Computed values

Q: What does HSE12s give for a N dopant on an O site (next to 2 Ta) in barium iron tantalate in P4/mmm, tetragonal (1 in 24) (remark: not the ground state; doubtful)?
A: The total spin magnetic moment of the cell is 19 μ_B.

Task: estimate the r2SCAN+D3(BJ)-ATM result for an Ag dopant on a Hg site (site 2 of 4) in BeHg2Te3 in P3m1, trigonal (6.25% Ag) (remark: doubtful: the moment doesn't fit the electron count, so bands are partly filled on this k-mesh).
Answer: total spin magnetic moment of the cell 0.555 μ_B and maximum spin magnetic moment on a single atom 0.056 μ_B

Q: What does GGA-PBEsol give for a Cl dopant on a F site in LiSrCuF6 in P312, trigonal (1 in 18)?
A: The total spin magnetic moment of the cell is 6 μ_B and the maximum spin magnetic moment on a single atom is 1.128 μ_B.

Task: estimate the r2SCAN+D4 result for a neutral native As interstitial in In2GaAs3 in P2_1, monoclinic (24-atom cell).
Answer: total spin magnetic moment of the cell 0.916 μ_B and maximum spin magnetic moment on a single atom 0.162 μ_B

Q: What does r²SCAN give for a neutral K monovacancy (next to 1 Cl and 5 H) in K4H3Cl in Cmmm, orthorhombic (48-atom cell)?
A: The total spin magnetic moment of the cell is 1 μ_B and the maximum spin magnetic moment on a single atom is 0.147 μ_B.

Task: estimate the HSE result for an In dopant on a Be site in Be2Zn2STe3 in P-4m2, tetragonal (1 in 8) (remark: doubtful).
Answer: total spin magnetic moment of the cell 0.000 μ_B and maximum spin magnetic moment on a single atom 0.000 μ_B

Task: estimate the GGA-PBEsol result for a Mn dopant on a Cu site in stannite-type copper cadmium tin selenide (10% Mn) (remark: doubtful: the moment doesn't fit the electron count, so bands are partly filled on this k-mesh).
Answer: total spin magnetic moment of the cell 4.37 μ_B and maximum spin magnetic moment on a single atom 3.997 μ_B

Task: estimate the BLYP result for a Hf dopant on a Ta site (site 2 of 2) in bismuth orthotantalate in P-1, triclinic (1 in 4).
Answer: total spin magnetic moment of the cell 0.925 μ_B and maximum spin magnetic moment on a single atom 0.195 μ_B

Q: What does mTASK give for a Re dopant on a Zn site in gahnite (zinc aluminate) (1 in 8)?
A: The total spin magnetic moment of the cell is 5 μ_B and the maximum spin magnetic moment on a single atom is 4.257 μ_B.

Q: What does r²SCAN give for a Si dopant on a N site (6-fold site) in YZn3N3 in P6_3/mmc, hexagonal (16.7% Si) (remark: doubtful)?
A: The total spin magnetic moment of the cell is 0.086 μ_B and the maximum spin magnetic moment on a single atom is 0.027 μ_B.

Q: What does r2SCAN+rVV10 give for a neutral Te vacancy (next to 1 In, 2 La and 3 Sr) in Sr2LaInTe4 in P2/m (32-atom cell) (remark: doubtful: the moment doesn't fit the electron count, so bands are partly filled on this k-mesh)?
A: The total spin magnetic moment of the cell is 0.817 μ_B and the maximum spin magnetic moment on a single atom is 0.112 μ_B.

Q: What does GGA-PBEsol give for a Se dopant on a Cl site in La2CN3Cl in Cmmm, orthorhombic (1 in 4) (remark: doubtful)?
A: The total spin magnetic moment of the cell is 0.267 μ_B and the maximum spin magnetic moment on a single atom is 0.050 μ_B.

Q: What does r2SCAN+rVV10 give for a neutral Ba monovacancy (site 1 of 2) in Ba3Ti2MnO9 in P-3m1, trigonal (45-atom cell) (remark: doubtful)?
A: The total spin magnetic moment of the cell is 7.009 μ_B.

Task: estimate the GGA-PBEsol result for a vanadium dopant on a Nb site in Li2NbO3 in C2/m, monoclinic (1 in 6).
Answer: total spin magnetic moment of the cell 2 μ_B

Q: What does r²SCAN give for a neutral Se-on-Tl antisite defect (8-fold site) in Tl2SiSe3 in P-1, triclinic (36-atom cell) (remark: doubtful)?
A: The total spin magnetic moment of the cell is 1 μ_B and the maximum spin magnetic moment on a single atom is 0.277 μ_B.

Task: estimate the r2SCAN+D3(BJ)-ATM result for a Ga dopant on a Sn site in Mg2Sn2GeO8 in C2/m, monoclinic (1 in 4).
Answer: total spin magnetic moment of the cell 1 μ_B and maximum spin magnetic moment on a single atom 0.570 μ_B

Q: What does GGA-PBEsol give for a Sb dopant on a Ge site in MgSc2GeO6 in R3, rhombohedral (25% Sb)?
A: The total spin magnetic moment of the cell is 1 μ_B and the maximum spin magnetic moment on a single atom is 0.190 μ_B.

Q: What does r2SCAN+D4 give for a N dopant on an O site in cesium trifluoromethanolate in P2_1/c, monoclinic (1 in 4)?
A: The total spin magnetic moment of the cell is 1 μ_B and the maximum spin magnetic moment on a single atom is 0.439 μ_B.

Task: estimate the PBEsol+SOC result for Ti substituting for Hf in HfCoAl2 in P4/mmm (1 in 8) (remark: doubtful).
Answer: total spin magnetic moment of the cell 2.979 μ_B

Task: estimate the TASK result for Bi substituting for Ir in Ca4IrO6 in R-3c (1 in 4).
Answer: total spin magnetic moment of the cell 2 μ_B and maximum spin magnetic moment on a single atom 0.698 μ_B

Q: What does HSE give for a Hg dopant on an Al site (site 3 of 6) in MnCu3Al6 in P3m1, trigonal (1 in 24) (remark: doubtful)?
A: The total spin magnetic moment of the cell is 10.84 μ_B.

Task: estimate the r2SCAN+D3(BJ) result for an Ag dopant on a Hg site (site 2 of 5) in Hg5ZnS6 in P3m1, trigonal (1 in 20) (remark: doubtful: the moment doesn't fit the electron count, so bands are partly filled on this k-mesh).
Answer: total spin magnetic moment of the cell 0.550 μ_B and maximum spin magnetic moment on a single atom 0.077 μ_B

Q: What does r²SCAN give for a neutral O monovacancy (4-fold site) in manganese(II) pyrovanadate in P-1, triclinic (66-atom cell)?
A: The total spin magnetic moment of the cell is 62 μ_B and the maximum spin magnetic moment on a single atom is 4.206 μ_B.

Q: What does DFT-LDA give for a Bi dopant on a Sn site in 2H-stannic sulfide in P-3m1, trigonal (1 in 9) (remark: doubtful)?
A: The total spin magnetic moment of the cell is 0.000 μ_B and the maximum spin magnetic moment on a single atom is 0.000 μ_B.

Task: estimate the r2SCAN+D3(BJ) result for a Cl dopant on a S site (next to 2 Cu and 1 V) in RbCu2VS4 in Ama2, orthorhombic (1 in 16).
Answer: total spin magnetic moment of the cell 1 μ_B and maximum spin magnetic moment on a single atom 0.932 μ_B

Q: What does r²SCAN give for Sn substituting for In in Ba2RuInO6 in Fm-3m (1 in 4) (remark: not the ground state)?
A: The total spin magnetic moment of the cell is 11.07 μ_B and the maximum spin magnetic moment on a single atom is 1.722 μ_B.

Q: What does r²SCAN give for a Ni dopant on an Ag site in CsAgO in I4/mmm, tetragonal (1 in 12)?
A: The total spin magnetic moment of the cell is 1 μ_B and the maximum spin magnetic moment on a single atom is 0.868 μ_B.

Task: estimate the vdW-DF-C09 result for neutral interstitial H in Pb2Bi2S3Po2 in P-3m1, trigonal (36-atom cell) (remark: doubtful: the moment doesn't fit the electron count, so bands are partly filled on this k-mesh).
Answer: total spin magnetic moment of the cell 0.794 μ_B and maximum spin magnetic moment on a single atom 0.419 μ_B

Task: estimate the DD-r2SCANH result for Cd substituting for In (site 3 of 3) in InAlPSb in Pmm2 (1 in 6) (remark: doubtful).
Answer: total spin magnetic moment of the cell 0.000 μ_B and maximum spin magnetic moment on a single atom 0.000 μ_B

Task: estimate the r²SCAN result for a neutral Si monovacancy in Co4ZnSi3 in R3, rhombohedral (32-atom cell) (remark: doubtful).
Answer: total spin magnetic moment of the cell 12.12 μ_B

Task: estimate the r2SCAN+D3(BJ)-ATM result for a Re dopant on a Ga site (6-fold site) in Ga2GeO5 in Pnnm, orthorhombic (1 in 8) (remark: doubtful: the moment doesn't fit the electron count, so bands are partly filled on this k-mesh).
Answer: total spin magnetic moment of the cell 2.292 μ_B and maximum spin magnetic moment on a single atom 1.306 μ_B

Q: What does mTASK give for a Pt dopant on a Ru site in Ba2LaRuO6 in R-3, rhombohedral (1 in 4) (remark: not the ground state)?
A: The total spin magnetic moment of the cell is 8 μ_B and the maximum spin magnetic moment on a single atom is 2.197 μ_B.